We ran transition-state theory on rev-vdW-DF2//r2SCAN+rVV10 on the reaction [C5H7O2]* + Mo(NMe2)4 → NMe2* + [C5H7O2]Mo(NMe2)3* (Mo(NMe2)4 = tetrakis(dimethylamido)molybdenum) at a full inhibitor layer of acetylacetone (enol) (bound by Hacac + OH* → C5H7O2* + H2O; 3.6 per nm²), less one molecule per cell, on non-crystalline Al2O3 with 7.2 surface OH groups per square nanometer (A = 1.11 nm², P = 10 Pa) (remark: not checked against measurements; a higher saddle may lie on the way; an unconfirmed saddle; one patch of a glass that a learned potential made; the slab has a lower form; with estimated vibrations) and found that its lg(k/s⁻¹) for the reaction starting from the adsorbed state, 250 °C is -16.0.
We ran scalar-relativistic ωB97M-V on an isolated pair of neutral Na and Ca atoms (lowest electronic state found, relative to the separate atoms) (remark: not checked against measurements) and found that its pair interaction energy at an interatomic distance of 2.6 Å is 0.725 eV, its pair interaction energy at an interatomic distance of 2.8 Å is 0.326 eV, its pair interaction energy at an interatomic distance of 3 Å is 0.083 eV and its pair interaction energy at an interatomic distance of 3.25 Å is -0.073 eV.
When rutile TiO2 with 2 Ga for Ti and 1 O vacancy in 8 formula units (lowest arrangement found, (110) film clamped to the lattice of IrO2, space group P1, the ideal rutile cell's axes a ≤ b) is calculated with LDA (remark: the same calculation in r2SCAN+rVV10 missed its lab check; for one orientation of the dopants; the cell is polar, so this may be a frozen ferroelectric's response; r2SCAN+rVV10 missed a lab check of how strain shifts anatase's soft mode; undoped rutile TiO2 comes out much too soft), the soft-mode frequency along the a axis is 94 cm⁻¹, the soft-mode frequency along the b axis is 84 cm⁻¹, the soft-mode frequency ω_s in the c direction is 75 cm⁻¹, the soft-mode fraction of the ionic dielectric constant along a is 0.12, the b-axis soft-mode contribution normalized to the b-axis ionic dielectric constant is 0.17 and the soft-mode fraction of the ionic dielectric constant along c is 0.24.
We ran r2SCAN+rVV10 on the reaction MoF6 → MoF5* + F* (dissociative adsorption) on clean molybdenum (110) surface (in-plane supercell area 1.12 nm²) (remark: a structure isn't fully relaxed; other bonds change too; the saddle covers only a later part of the step) and found that its q_Bader of the reacting F atom at the TS is -0.74 e.
When the gas-phase dissociative electron attachment e⁻ + Sb(vinyl)3 → Sb(vinyl)2⁻ + C2H3 is calculated with B2GP-PLYP-D3(BJ)//ωB97X-D3(BJ) (remark: not checked against measurements), the thermochemical threshold E_th(0 K) is 1.42 eV.
When the reaction Ru(cymene)(chd)* → Ru(cyclo[C(CH(CH3)2)CHCHC(CH2)CHCH])(chd)* + H* on Ru(0001) precovered with 10.1 H per nm² (1.59 nm² cell, chd: 1,3-cyclohexadiene, cymene: p-cymene) is calculated with rev-vdW-DF2 (remark: the search may have missed a lower arrangement of the layer), the stretched C-H bond length in the TS geometry (bond breaking) is 1.43 Å, the transition-state imaginary-mode wavenumber with immobile slab atoms, sign dropped is 867 cm⁻¹, the net Bader charge of the adsorbate at the transition state is -0.09 e and the ZPE correction to E_a,fwd is -0.12 eV.
When the band of the bend of OH bonded to Si (the lower in wavenumber of 2 such; one mode per cell) at the reacting site before the step Mo(CO)6 → Mo(CO)5* + CO on α-cristobalite SiO2(101) with 4.9 single silanols per nm² (1.6 nm² cell) is calculated with rev-vdW-DF2 (remark: not checked against measurements), the infrared band strength per cell for out-of-plane polarisation is 76 km/mol.
We ran r2SCAN-D4//ωB97X-D3(BJ) on the gas-phase dissociative ionization e⁻ + MgEt(OH) → MgEt + OH⁺ + 2 e⁻ (remark: not checked against measurements) and found that its thermochemical threshold E_th(0 K) is 17.50 eV.